Calculated properties

hexagonal TiWS2Te2 in P-6m2 was studied in r²SCAN+rVV10, where its density equals 6.851 g/cm³, its mean distance to the nearest neighbour equals 2.591 Å, its lattice constant a equals 3.441 Å, its lattice constant c equals 13.03 Å and its mean distance from the W site to its 6 nearest neighbours equals 2.710 Å.